amorphous SiO2 with 2.1 OSiMe3 and 2.1 OH per nm², O atom (in O4Ru; bonded to Ru, and to C of the surface) of reacted RuO4 (turned into CH3O4Ru (with CH3 from the slab, on Si)), coverage 0.69 per nm² by r2SCAN ΔSCF on r2SCAN+rVV10 geometries (remark: its lab check passed, but had no case like this; one small patch, and a learned potential made the glass; the surface is metastable, as it has a lower form; other products may be lower) => O 1s XPS binding energy referred to the vacuum level of the surface before adsorption and calibrated to a single measured peak 536.98 eV, O 1s binding energy shift relative to the substrate peak -0.60 eV, initial-state term of ΔE_B(O 1s) relative to the substrate line 0.48 eV, final-state contribution to the O 1s core-level shift relative to the substrate peak -1.08 eV